Computed values

aluminium arsenide in F-43m, Be substituting for Al at the As core of a 90° Shockley partial, Burgers vector 1/6⟨112⟩, line along ⟨110⟩, glide plane (111), core structure: glide set, with the double-period reconstruction, one defect per 16.1 Å of line / r2SCAN meta-GGA / nearest-neighbor distance of Be in bulk, q = -1: 2.31 Å / q_Löwdin(Be), bulk, defect charge -1: 1.38 e